Simulation summary

At the GFN1-xTB (tight binding) level, TaSi3C2Ge2 in P3m1 shows a mean density of states in a window of roughly ±0.2 eV centred on E_F of 0.504 states/eV per atom. According to PBE, Zr2Nb3N5 in P-6m2, #187 has a mean density of states in a window of roughly ±0.2 eV centred on E_F of 0.360 states/eV per atom. According to PBE, RuCoNiGe6 in P3m1 has a mean density of states in a window of roughly ±0.2 eV centred on E_F of 0.434 states/eV per atom. At the PBE level, Hf4RuN5 in I4/mmm shows a mean density of states in a window of roughly ±0.2 eV centred on E_F of 0.336 states/eV per atom. According to PBE, PtNiGeSi in P4mm, #99 has a mean density of states in a window of roughly ±0.2 eV centred on E_F of 0.287 states/eV per atom and an average v_F of 5.968 10⁵ m/s. At the LDA level, SiGe2C in P3m1, #156 shows a mean density of states in a window of roughly ±0.2 eV centred on E_F of 0.333 states/eV per atom and an average v_F of 7.498 10⁵ m/s. According to revPBE, rock-salt SiC in Fm-3m has a mean density of states in a window of roughly ±0.2 eV centred on E_F of 0.144 states/eV per atom. At the SCAN level, HfGe in Fm-3m, #225 shows a mean density of states in a window of roughly ±0.2 eV centred on E_F of 0.245 states/eV per atom and an average v_F of 5.059 10⁵ m/s. At the r2SCAN level, Ba2ZrNbO6 in P4/mmm, #123 shows a mean density of states in a window of roughly ±0.2 eV centred on E_F of 0.225 states/eV per atom. According to rSCAN, ordered Si0.5Sn0.5 in P3m1, #156 has a mean density of states in a window of roughly ±0.2 eV centred on E_F of 0.154 states/eV per atom. At the PBE level, ordered Hf0.5Zr0.5N in P4/mmm, #123 (pressurized to 6 GPa) shows a mean density of states in a window of roughly ±0.2 eV centred on E_F of 0.301 states/eV per atom and an average v_F of 10.28 10⁵ m/s. At the LDA level, Cu in I4/mmm, #139 shows a mean density of states in a window of roughly ±0.2 eV centred on E_F of 0.295 states/eV per atom and an average v_F of 11.10 10⁵ m/s. At the r2SCAN level, InBPAs in R3m, #160 shows a mean density of states in a window of roughly ±0.2 eV centred on E_F of 0.244 states/eV per atom and an average v_F of 7.509 10⁵ m/s. At the PBE level, CuIr3Ni2 in P3m1, #156 shows a mean density of states in a window of roughly ±0.2 eV centred on E_F of 1.289 states/eV per atom, a spin polarization P close to the Fermi level of -14.09 % and a highest spin moment of any atom of 0.715 Bohr magnetons. At the PBE level, NbMoRuCo in Pmmm, #47 (-1.2% (001) biaxial strain) shows a mean density of states in a window of roughly ±0.2 eV centred on E_F of 1.060 states/eV per atom, an average v_F of 4.358 10⁵ m/s and an average in-plane stress (tensile positive) of -3.038 GPa. At the LDA level, Ca2HgSb in Fm-3m (+1% biaxial strain in the (111) plane) shows a mean density of states in a window of roughly ±0.2 eV centred on E_F of 0.712 states/eV per atom, an average v_F of 5.718 10⁵ m/s and an average in-plane stress (tensile positive) of 0.930 GPa. According to PW91, MoWO5 in Amm2 has a mean density of states in a window of roughly ±0.2 eV centred on E_F of 0.289 states/eV per atom. According to revPBE, VAlO3 in R32, #155 (+3% [11-20] uniaxial strain) has a mean density of states in a window of roughly ±0.2 eV centred on E_F of 0.486 states/eV per atom, a spin polarization P close to the Fermi level of 100 % and a highest spin moment of any atom of 1.825 Bohr magnetons. At the PBE level, MoNiSi2 in P4/mmm, #123 shows a mean density of states in a window of roughly ±0.2 eV centred on E_F of 0.367 states/eV per atom and an average v_F of 5.109 10⁵ m/s. At the r2SCAN level, C15 NaPt2 (pressurized to 2.5 GPa) shows a mean density of states in a window of roughly ±0.2 eV centred on E_F of 0.350 states/eV per atom. According to RPBE, RhNiAl2 in P4/mmm (at 1.5 GPa) has a mean density of states in a window of roughly ±0.2 eV centred on E_F of 0.434 states/eV per atom and an average v_F of 4.662 10⁵ m/s. At the r2SCAN level, Hf2HF in P-4m2 (at 6 GPa) shows a mean density of states in a window of roughly ±0.2 eV centred on E_F of 0.452 states/eV per atom and an average v_F of 3.696 10⁵ m/s. According to PBEsol, Au3InSb in P2/m, #10 (-1.5% [001] uniaxial strain) has a mean density of states in a window of roughly ±0.2 eV centred on E_F of 0.358 states/eV per atom and an applied uniaxial stress (σ > 0 for tension) of -0.878 GPa. According to SCAN, HfVW2Si4 in Pmm2 (on the lattice of HfTiW2Si4) has a mean density of states in a window of roughly ±0.2 eV centred on E_F of 0.530 states/eV per atom.